Simulation summary

CuHg2InS4 [Pmn21], (110) surface, ending in CuS over HgS by DFT-r2SCAN => outer atoms move out from slab middle (S) 0.05 Å, outer atoms move out from slab middle (Cu) -0.66 Å
diopside (calcium magnesium metasilicate) [C2/c, monoclinic], (110) facet, terminated by O (out of SiO2) over SiO (out of SiO2) and O by DFT-r2SCAN => outer atoms move out from slab middle (O) -0.36 Å
Ti13S24(001) surface [P-1, triclinic], terminated by S (out of 4 S) over a half layer of Ti, 3 S (out of 4 S), 2 Ti, 4 S, 2 Ti, 4 S and 3 Ti by DFT-r2SCAN => outer atoms move out from slab middle (S) -0.05 Å
Sr3Ag4Sb4(100) surface [Immm, orthorhombic], terminated by Sr3Ag4Sb4 over Sr3Ag4Sb4 by r2SCAN+rVV10 => outer atoms move out from slab middle (Sr) -0.09 Å, outer atoms move out from slab middle (Ag) -0.20 Å, outer atoms move out from slab middle (Sb) 0.14 Å
V5Se4 [C2/m], (20-1) surface, ending in Se over V by DFT-r2SCAN => outer atoms move out from slab middle (Se) 0.05 Å
Sr3In5(100) surface [Cmcm, orthorhombic], terminated by Sr3In5 over Sr3In5 by DFT-r2SCAN => outer atoms move out from slab middle (Sr) 0.03 Å
ordered Zr0.5Ti0.5N(10-11) surface [R-3m, rhombohedral], terminated by a half layer of Zr over N by DFT-r2SCAN => outer atoms move out from slab middle (Zr) -0.08 Å
Hf3B4(011) surface [Immm, orthorhombic], terminated by a half layer of Hf over Hf and B by DFT-r2SCAN => outer atoms move out from slab middle (Hf) -0.17 Å
cobalt monogermanide (CoGe) [Pnma, orthorhombic], (011) facet, terminated by Ge over Co by DFT-r2SCAN => outer atoms move out from slab middle (Ge) -0.18 Å
yttrium dioxymonocyanamide (Y2O2(CN2)) [P6_3/mmc, hexagonal], (0001) facet, terminated by O over Y by DFT-r2SCAN => outer atoms move out from slab middle (O) 0.04 Å
Sc6Se2S(010) surface [P2_1/c, monoclinic], terminated by Sc over Sc and Se by DFT-r2SCAN => outer atoms move out from slab middle (Sc) -0.25 Å
Cs3AlO3 [P21/c], (100) surface, ending in Cs over O by DFT-r2SCAN => outer atoms move out from slab middle (Cs) -0.29 Å
Mn2CoGe(010) surface [Imm2, orthorhombic], terminated by Mn2CoGe over Mn2CoGe by DFT-r2SCAN => outer atoms move out from slab middle (Ge) 0.00 Å, outer atoms move out from slab middle (Co) -0.20 Å
EuDyCuS3(100) surface [Pnma, orthorhombic], terminated by S over Dy and S by DFT-r2SCAN => outer atoms move out from slab middle (S) -0.33 Å
ordered Ga1.75Al0.25O3(001) surface [P-1, triclinic], terminated by O over 2 Ga, O and 2 O by DFT-r2SCAN => outer atoms move out from slab middle (O) 0.01 Å
Cu5Sn2Te7 [C2], (001) surface, ending in half a plane of Cu over Te by r2SCAN+rVV10 => outer atoms move out from slab middle (Cu) -1.87 Å
P2S7(110) surface [P2_1/c, monoclinic], terminated by S (out of PS) over S, S, P (out of PS) and S by r2SCAN+rVV10 => outer atoms move out from slab middle (S) 0.01 Å
copper(II) selenate (CuSeO4) [P2_1/m, monoclinic], (001) facet, terminated by O (out of SeO) over Se (out of SeO) and 2 O by DFT-r2SCAN => outer atoms move out from slab middle (O) 0.01 Å
copper(II) hexafluoroantimonate (CuSb2F12) [P-1, triclinic], (010) facet, terminated by a half layer of Cu over 6 F by r2SCAN+rVV10 => outer atoms move out from slab middle (Cu) -2.23 Å
Rb3Er(PO4)2(01-11) surface [P-3m1, trigonal], terminated by a half layer of Rb over O by DFT-r2SCAN => outer atoms move out from slab middle (Rb) -0.65 Å
iron chromium sulfide (FeCr2S4) [C2/m, monoclinic], (40-1) facet, terminated by S over Cr by DFT-r2SCAN => outer atoms move out from slab middle (S) -0.05 Å
Rb3Ta(O2)4 [I-42m], (101) surface, ending in half a plane of Rb over O by DFT-r2SCAN => outer atoms move out from slab middle (Rb) -0.29 Å
K2CdSb(SH)S3 [P-1], (001) surface, ending in K over Sb by r2SCAN+rVV10 => outer atoms move out from slab middle (K) -0.30 Å
MnSb2O4 [P42/mbc], (100) surface, ending in SbO2 over Sb by r2SCAN+U => outer atoms move out from slab middle (O) 0.33 Å, outer atoms move out from slab middle (Sb) 0.28 Å